Computed values

C3H12AlN (R3m) (at 1 GPa) was studied in r2SCAN+D3(BJ)-ATM (remark: doubtful), where its directionally averaged hole effective mass (harmonic mean) equals 3.291 mₑ.